{"formula": "polar o-phase (Pca21) Hf₀.₅Zr₀.₅O₂ (111) layer between two grounded Rh (111) contacts", "case": "6 cation planes thick, ordered alloy, fcc Rh strained to fit the film, abrupt single-domain model, polarization counted from cubic fluorite, with 1/2 F added for each outermost cation at its top interface, polarized away from the top interface", "xc": "HSE06 band edges on the r²SCAN+rVV10 line-up", "remark": "this method missed its lab check", "n-type Schottky barrier with polarisation pointing away from the interface [eV]": 2.53, "electron barrier height for polarization directed toward the interface [eV]": 2.62, "hole injection barrier at the electrode from which the polarization points away [eV]": 3.25, "hole barrier height for polarization directed toward the interface [eV]": 3.16}